## LiGaSe$_2$ (lithium gallium selenide) (I-42d)
r²SCAN+rVV10 results
shear modulus: 19 GPa
Young's modulus: 50 GPa

## V$_3$O$_6$(AsO$_4$) (P-1)
r²SCAN+U results
shear modulus: 14 GPa
Young's modulus: 35 GPa

## Au$_{11}$V$_6$O$_{26}$ (P-1)
r²SCAN+U results
shear modulus: 17 GPa
Young's modulus: 46 GPa

## K$_3$BaNb$_4$O$_{12}$ (Im-3m)
r2SCAN results
shear modulus: 121 GPa
Young's modulus: 300 GPa

## La$_3$HfO (Pm-3m)
r²SCAN+rVV10 results
shear modulus: 34 GPa
Young's modulus: 89 GPa

## Pd$_8$GaGe$_2$ (Immm)
r2SCAN results
shear modulus: 51 GPa
Young's modulus: 138 GPa

## La2CoSn4 (Amm2)
r2SCAN results
shear modulus: 36 GPa
Young's modulus: 90 GPa

## Sc$_3$TaN$_4$ (P2/c)
r2SCAN results
shear modulus: 182 GPa
Young's modulus: 438 GPa

## MoCuZn2 (P4/mmm)
r2SCAN results
shear modulus: 84 GPa
Young's modulus: 216 GPa

## zircon thorium germanate
r²SCAN+rVV10 results
shear modulus: 56 GPa
Young's modulus: 152 GPa

## CuTiPS5 (P-1)
r2SCAN results
shear modulus: 10 GPa
Young's modulus: 25 GPa

## Fe5Al4Si (P4/mmm)
r2SCAN results
shear modulus: 100 GPa
Young's modulus: 249 GPa

## AcIr$_2$In$_2$ (P4/nmm)
r²SCAN+rVV10 results
shear modulus: 26 GPa
Young's modulus: 73 GPa

## BaRh$_5$P$_2$ (Immm)
r2SCAN results
shear modulus: 62 GPa
Young's modulus: 164 GPa

## HoZnIn$_5$ (P4/mmm)
r²SCAN+rVV10 results
shear modulus: 17 GPa
Young's modulus: 45 GPa

## CeMg2Si2-type BaPd$_2$As$_2$
r2SCAN results
shear modulus: 29 GPa
Young's modulus: 76 GPa

## Zr$_3$Zn$_2$O (P4$_1$32)
r2SCAN results
shear modulus: 73 GPa
Young's modulus: 185 GPa

## BaNiF$_4$ (barium nickel fluoride) (Cmc2$_1$)
r²SCAN+U results
shear modulus: 30 GPa
Young's modulus: 79 GPa

## Ba3SiO (Pnma)
r2SCAN results
shear modulus: 22 GPa
Young's modulus: 56 GPa

## Nb2InC MAX phase (P63/mmc)
r2SCAN results
shear modulus: 104 GPa
Young's modulus: 259 GPa

## Mn$_2$Co$_3$Si (P-3m1)
r2SCAN results
shear modulus: 129 GPa
Young's modulus: 326 GPa

## BaPdGe$_2$ (Cmcm)
r2SCAN results
shear modulus: 30 GPa
Young's modulus: 79 GPa

## Mg$_2$ZnTe$_3$ (Cc)
r2SCAN results
shear modulus: 16 GPa
Young's modulus: 43 GPa

## YScS2 (R-3m)
r2SCAN results
shear modulus: 53 GPa
Young's modulus: 135 GPa

## AgAlCr$_4$Se$_8$ (F-43m)
r2SCAN results
shear modulus: 31 GPa
Young's modulus: 81 GPa

## Cs2MgSnTe4 (I-42m)
r²SCAN+rVV10 results
shear modulus: 11 GPa
Young's modulus: 28 GPa

## Zr$_3$Si$_2$ (P4/mbm)
r2SCAN results
shear modulus: 95 GPa
Young's modulus: 231 GPa

## LiSr$_4$In$_3$ (R-3m)
r²SCAN+rVV10 results
shear modulus: 19 GPa
Young's modulus: 45 GPa

## Al$_4$Se$_3$S$_2$ (C2/m)
r²SCAN+rVV10 results
shear modulus: 40 GPa
Young's modulus: 100 GPa

## Ba$_2$PtAl (Amm2)
r2SCAN results
shear modulus: 10 GPa
Young's modulus: 27 GPa

## MnCoP$_2$ (Pmc2$_1$)
r2SCAN results
shear modulus: 127 GPa
Young's modulus: 302 GPa

## Rh$_2$Se$_3$ (Pbcn)
r2SCAN results
shear modulus: 67 GPa
Young's modulus: 173 GPa